Computed values

formula; system; method; remark; closest bonding distance of adsorbate Cl to surface Hf [Å]; closest bonding distance of adsorbate W to surface O [Å]; largest Δr(W–Cl) upon adsorption [Å]
WCl6 on clean monoclinic HfO2(-111); associative (non-dissociative) adsorption at 0.76 nm⁻²; r2SCAN+rVV10; "at best metastable, as a reacted form is lower in r2SCAN+rVV10; a bond of the surface opens"; 2.56; 1.85; 0.333